Simulation summary

Within r2SCAN, Mg2AlGa3O8 (magnesium aluminum gallium oxide) [R-3m] is found to have a formation energy of -2.6 eV/atom.